DFT results

| Compound | Space group | Functional | Result |
|---|---|---|---|
| BaLaSiN3 | Cmce | r²SCAN | calculated density 6.04 g/cc; E_compound − E_competing phases -28 meV per atom; E_coh 5.62 eV atom⁻¹ |
| RbKTi4W10Bi2 | P4/nmm | r2SCAN+rVV10 | calculated density 11.28 g/cc; E_compound − E_competing phases 69 meV per atom; E_coh 6.25 eV atom⁻¹; DOS(EF) 0.39 per eV per atom |
| CoCuBeSi | F-43m | r²SCAN | calculated density 6.57 g/cc; E_compound − E_competing phases 145 meV per atom; E_coh 4.43 eV atom⁻¹; DOS(EF) 0.40 per eV per atom |
| full-Heusler Fe2TaAl | Fm-3m | r²SCAN | calculated density 10.52 g/cc; E_compound − E_competing phases -36 meV per atom; E_coh 5.51 eV atom⁻¹ |
| Zn6Be21GeTe28 | R3 | r²SCAN | calculated density 5.15 g/cc; E_compound − E_competing phases 44 meV per atom; E_coh 3.22 eV atom⁻¹ |
| CsTa7Te4 | Cmmm | r2SCAN+rVV10 | calculated density 10.41 g/cc; E_compound − E_competing phases 63 meV per atom; E_coh 6.11 eV atom⁻¹; DOS(EF) 0.62 per eV per atom |
| SrBe3O4 | P6322 | r²SCAN | calculated density 3.65 g/cc; E_compound − E_competing phases -9 meV per atom; E_coh 6.06 eV atom⁻¹ |
| Ti4Si6SeS | Amm2 | r²SCAN | calculated density 4.37 g/cc; E_compound − E_competing phases 27 meV per atom; E_coh 5.11 eV atom⁻¹; DOS(EF) 0.19 per eV per atom |
| Al7Si4As7 | P3m1 | r²SCAN | calculated density 3.42 g/cc; E_compound − E_competing phases 34 meV per atom; E_coh 4.00 eV atom⁻¹ |
| KNa4CuP2 | R-3m | r²SCAN | calculated density 2.30 g/cc; E_compound − E_competing phases 14 meV per atom; E_coh 2.44 eV atom⁻¹ |
| Ca2HfTiO6 | P21/c | r²SCAN | calculated density 5.60 g/cc; E_compound − E_competing phases 15 meV per atom |
| bismuth indate | R3c | PBEsol | calculated density 8.61 g/cc; E_compound − E_competing phases 25 meV per atom |